Calculated properties

## (2×4) mixed-dimer phase of the bare InP(001) surface, neutral B atom on In's site, surface supercell of 2.77 nm²
ωB97M-V//r2SCAN+rVV10 results
remark: r2SCAN+rVV10 missed its lab check; includes a rearrangement of the surface
segregation energy from the sixth atomic layer to the second atomic layer (a fourfold site next to one cation) (negative if favourable): -0.34 eV